| compound | symmetry | case | theory | remark | result |
|---|---|---|---|---|---|
| TaMoS2Se2 | P3m1 | Al substituting for Mo, 1 in 4 | PBE+D3(BJ) | - | density of states within about 0.4 eV of the Fermi level 0.576 states/eV per atom |
| Ta₂NbC₃ | C2/m | - | rSCAN | - | density of states within about 0.4 eV of the Fermi level 0.322 states/eV per atom |
| ZnPb | Pm-3m | Cd substitutional on Zn, 1 in every 16 substituted | WC | - | density of states within about 0.4 eV of the Fermi level 0.458 states/eV per atom |
| Co₃NiSi₈ | Cmmm | neutral Si antisite on the Co site (site 2 of 2), supercell of 24 atoms | DFT-PBEsol | - | density of states within about 0.4 eV of the Fermi level 0.234 states/eV per atom |
| NiSbSe | P2₁3 | - | DFT-PBE | - | density of states within about 0.4 eV of the Fermi level 0.450 states/eV per atom |
| Nb₂W₂S₅Te₃ | Pm | - | PBE+D3(BJ) | doubtful: the average over energy may be far from the value at the Fermi level itself, and can even change the other way | density of states within about 0.4 eV of the Fermi level 0.372 states/eV per atom |
| Sc3PbC | P4/mmm | N substituting for C, under -1.5% of biaxial strain in the (001) plane (on the ordered crystal's own axes), 12.5% N | DFT-PBE | - | density of states within about 0.4 eV of the Fermi level 0.497 states/eV per atom |
| MoVS₄ | P-6m2 | - | optB88-vdW | - | density of states within about 0.4 eV of the Fermi level 0.294 states/eV per atom; spin polarisation near the Fermi level -19.44 %; largest spin moment on one atom 0.703 μB |